Simulation summary

Task: estimate the r2SCAN+rVV10 result for K on Mo's site in 3R-MoS2 (space group R3m).
Answer: nearest-neighbor K-S distance (charge state 0) 2.61 Å, K dopant offset from the lattice site at q = 0 0.89 Å, nearest-neighbor K-S distance (charge state -2) 2.66 Å, K dopant offset from the lattice site at q = -2 0.21 Å, nearest-neighbor K-S distance (charge state -3) 2.67 Å and K dopant offset from the lattice site at q = -3 0.03 Å